The (011) surface of BaIn2Se4 [Fddd] (ending in Se over 3 Se, from the bulk band edges) was studied in r²SCAN+rVV10, where its ionisation energy equals 6.15 eV.
SrBi2Ta2O9 [#41] was studied in DFT (r2SCAN), where its formation energy from the elements equals -2.60 eV/atom.
Within hybrid DFT (HSE06), the (101) surface of CuCd2GaTe4 [#121] (outermost layer a half-occupied layer of Cu, subsurface Te, from the bulk band edges) is found to have an ionisation energy of 5.34 eV.
Within r²SCAN+rVV10 with HSE06 band edges, an Al vacancy in AuAlTe2 [#72] is found to have a (2−/3−) thermodynamic transition level above the valence band edge of 1.35 eV and a (2−/3−) thermodynamic transition level below the conduction band edge of 0.06 eV.
The (112) surface of SrPd2P2 [#139] (outermost layer P, subsurface SrPd2) was studied in DFT (r2SCAN), where its direction-averaged surface stress (tensile positive) equals 0.5 N/m.
A S-on-Zn antisite in ordered Mg0.75Zn0.25S [#215] was studied in r²SCAN with HSE06 band edges, where its ZPL (h⁺ capture at q = -1) equals 2.34 eV, its relaxation energy for hole capture in charge state -1 equals 1.01 eV, its average vibrational quantum for hole capture by a center of charge -1 equals 21 meV, its lower-bound Huang-Rhys factor for capture of a hole by the defect with charge -1 equals 48.0, its classical barrier for nonradiative hole capture in charge state -1 equals 0.44 eV and its emission maximum assuming radiative hole capture by a center of charge -1 equals 1.33 eV.
The (10-10) surface of Sr3HfTi2O9 [#164] (outermost layer a half-occupied layer of O, subsurface SrTiO, 2 O and SrHfO) was studied in DFT (r2SCAN), where its displacement of surface oxygen atoms away from the middle of the slab equals 0.31 Å.
Se on a lattice site paired with B on a lattice site in diamond cubic Si was studied in hybrid DFT (HSE06), where its (+/0) thermodynamic transition level above the valence band edge equals 0.87 eV and its (+/0) thermodynamic transition level below the conduction band edge equals 0.27 eV.